Calculated properties

| compound | symmetry | system | functional | energy of substitution [eV] |
|---|---|---|---|---|
| Sc3In3AlN7 | R3m | Ti_Sc (site 1 of 3), 1 in 9 | PET-MAD-S 1.6 (machine-learned potential) | 0.43 |